r2SCAN meta-GGA gives LiInRh4O8 in F-43m a mean Li Bader volume of 3.5 Å^3, a mean In Bader volume of 15.4 Å^3, a mean Rh Bader volume of 11.9 Å^3 and a mean O Bader volume of 11.9 Å^3.